According to r²SCAN+rVV10, F-43m ZnS(110) on Pnma GdAlO3(001) has a work of separation of 1.44 J/m², a shortest distance across of 2.00 Å and an interface dipole of 0.926 eV.
According to r²SCAN+rVV10, Fm-3m RbCl(100) on P-4m2 HgCdTe2(001) [zincblende (100)] has a work of separation of 0.254 J/m², a shortest distance across of 3.00 Å and an interface dipole of -0.728 eV.
At the r²SCAN+rVV10 level, cubic ZnTe(110) with a cubic PbS(100) overlayer, lattice match 2 shows a work of separation of 0.408 J/m², a shortest distance across of 2.38 Å and an interface dipole of -1.08 eV.
According to r²SCAN+rVV10, monoclinic LuNbO4(010) with a cubic SrO(100) overlayer has a work of separation of 0.855 J/m², a shortest distance across of 2.32 Å and an interface dipole of -2.82 eV.
According to r²SCAN+rVV10, triclinic In4Sn3O12(001) with a rhombohedral Al2O3(0001) overlayer has a work of separation of 1.90 J/m², a shortest distance across of 1.77 Å and an interface dipole of 0.466 eV.
According to r²SCAN+rVV10, R-3m NiCl2(0001) on P-3m1 Pd3P2S8(0001) has a work of separation of 0.0932 J/m², a shortest distance across of 3.54 Å and an interface dipole of 0.0159 eV.
At the r²SCAN+rVV10 level, rhombohedral RbHoSe2(10-14) with a rhombohedral RbSmSe2(10-14) overlayer shows a work of separation of 0.923 J/m², a shortest distance across of 2.88 Å and an interface dipole of -0.00115 eV.
According to r²SCAN+rVV10, monoclinic Te2O5(001) with a wolframite-type InNbO4(010) overlayer has a work of separation of 1.13 J/m², a shortest distance across of 2.10 Å and an interface dipole of -0.309 eV.
According to r²SCAN+rVV10, the V(110)/Ta2O5(110) interface (remark: this method failed a lab check: a work of adhesion's change between two substrates) has a work of separation of 2.58 J/m², a work of adhesion (at most twice the metal's surface energy) of 2.58 J/m² and a contact angle of 96.7 degrees.
At the r²SCAN+rVV10 level, t-HfO2(001) with a rhombohedral B(01-12) overlayer shows a work of separation of 3.03 J/m², a shortest distance across of 1.44 Å and an interface dipole of 0.771 eV.
According to r²SCAN+rVV10, tetragonal TiSb2(112) with a rhombohedral PdCoO2(0001) overlayer, lattice match 2 has a work of separation of 3.80 J/m², a shortest distance across of 2.45 Å and a contact potential of 0.162 eV.
At the r²SCAN+rVV10 level, orthorhombic Bi2MoO6(100) with a cubic CuBr(110) overlayer shows a work of separation of 0.457 J/m², a shortest distance across of 1.88 Å and an interface dipole of -0.0559 eV.
At the r²SCAN+rVV10 level, cubic CdS(100) with a cubic SrS(100) overlayer, lattice match 2 shows a work of separation of 0.783 J/m², a shortest distance across of 2.61 Å and an interface dipole of -1.32 eV.
According to r²SCAN+rVV10, tetragonal Mn2Au(110) with a rhombohedral Y2C(0001) overlayer, lattice match 2 has a work of separation of 2.86 J/m², a shortest distance across of 2.88 Å and a contact potential of -0.691 eV.
At the r²SCAN+rVV10 level, the Re(0001)/Ta2C(01−12) interface shows a work of separation of 4.29 J/m², a work of adhesion (at most twice the metal's surface energy) of 4.29 J/m², a contact angle of 70.3 degrees and a spacing of 2.00 Å.
According to r²SCAN+rVV10, Fm-3m RbCl(100) on P21/c ZrO2(11-1) has a work of separation of 0.410 J/m², a shortest distance across of 2.70 Å and an interface dipole of -1.04 eV.
According to r²SCAN+rVV10, cubic Rb2Se(111) with a cubic PbF2(111) overlayer has a work of separation of 0.298 J/m², a shortest distance across of 2.70 Å and an interface dipole of 1.65 eV.
At the r²SCAN+rVV10 level, tetragonal MoSi2(001) with a rutile-type RuO2(110) overlayer shows a work of separation of 3.67 J/m², a shortest distance across of 1.74 Å and a contact potential of 0.936 eV.
At the r²SCAN+rVV10 level, tetragonal GeO2(100) with a CrB-type NiB(010) overlayer (remark: this method failed a lab check: work of separation) shows a work of separation of 0.686 J/m².
According to r²SCAN+rVV10, anosovite-type Ta3N5(110) with a 4H SiC(11-20) overlayer has a work of separation of 2.23 J/m², a shortest distance across of 1.77 Å and an interface dipole of 1.23 eV.
According to r²SCAN+rVV10, cubic CaO(100) with a CsCl-type HoRh(100) overlayer (remark: this method failed a lab check: work of separation) has a work of separation of 2.28 J/m².
At the r²SCAN+rVV10 level, tetragonal MnF2(100) with a trigonal SiO2(01-11) overlayer shows a work of separation of 0.595 J/m², a shortest distance across of 1.63 Å and an interface dipole of -0.554 eV.
According to r²SCAN+rVV10, rhombohedral CdCl2(0001) with a cubic BaF2(111) overlayer, lattice match 2 has a work of separation of 0.195 J/m², a shortest distance across of 2.97 Å and an interface dipole of 0.302 eV.
According to r²SCAN+rVV10, Cmm2 V2MoO8(010) on R-3c Al2O3(0001) has a work of separation of 1.00 J/m², a shortest distance across of 1.83 Å and an interface dipole of 0.489 eV.